We ran r2SCAN+rVV10 on the reaction B2H6(g) → BH3* + BH3(g) (dissociative adsorption) at two bonded surface atoms (bare Si and bare Si) on otherwise hydrogen-terminated Si(110) surface (1.25 nm² surface cell) (remark: the saddle covers only part of the step) and found that its zero-point vibrational energy (ZPVE) correction to the barrier height, measured from the adsorbed state is -0.06 eV and its ZPE correction to the apparent activation barrier, measured from the separated reactants is -0.03 eV. When the reaction O-HfCl3* + Me2NNH2 → O-HfCl2(NHNMe2)* + HCl (co-reactant's ligand exchange; following O-H* + HfCl4 → O-HfCl3* + HCl; the grafted Hf is bonded to one O and one OH of the surface) on α-cristobalite SiO2(101) with 4.9 single silanols per nm² (1.63 nm² cell) is calculated with r2SCAN+rVV10 (remark: the saddle may be that of another motion), the zero-point vibrational energy (ZPVE) correction to the barrier height, measured from the adsorbed state is -0.17 eV and the ZPE correction to the apparent activation barrier, measured from the separated reactants is -0.08 eV.